Crystal, Symmetry, Method, Plasma frequency ω_p [eV], rms band velocity at the Fermi level [×10⁵ m/s], ρ_0 × λ [×10⁻¹⁶ Ω m²], "ω_p,min [eV]", Drude plasma energy (maximum over directions) [eV], Resistivity × MFP along the best axis [×10⁻¹⁶ Ω m²]
orthorhombic Sr3Pd2Cu, #62, DFT (r2SCAN), 2.11, 3.00, 35.8, 2.05, 2.20, 32.7
monoclinic Y2RuSi2, #12, DFT (r2SCAN), 2.14, 2.58, 31.0, 1.77, 2.34, 25.4
Ba2In2Bi5, P4/mmm, r²SCAN+rVV10, 4.47, 6.37, 17.8, 3.30, 4.96, 15.5
AgZnAl14, Amm2, DFT (r2SCAN), 7.65, 9.87, 8.84, 7.25, 7.98, 8.39
trigonal MgZrAu2Zn2, #164, DFT (r2SCAN), 5.21, 6.12, 11.9, 5.08, 5.45, 11.1
monoclinic La6GeSb5, #12, r²SCAN+rVV10, 2.48, 3.80, 33.0, 2.43, 2.55, 31.0
orthorhombic TiW3, #71, DFT (r2SCAN), 5.71, 5.13, 8.94, 4.84, 6.28, 7.64
hexagonal Zr3ZnAl3Ge2, #189, DFT (r2SCAN), 2.69, 2.95, 21.9, 2.13, 2.92, 18.9
triclinic Y2Mn17C2, #1, DFT (r2SCAN), 1.12, 1.01, 43.7, 1.03, 1.20, 39.6
Ca2TiIrO6, P21/c, DFT (r2SCAN), 1.66, 1.77, 33.7, 1.55, 1.79, 29.8
orthorhombic Mg5Ga2, #72, DFT (r2SCAN), 5.08, 7.76, 15.8, 4.97, 5.27, 14.9
Ti6CN2, P42/mnm, DFT (r2SCAN), 3.31, 3.30, 15.4, 2.99, 3.87, 11.2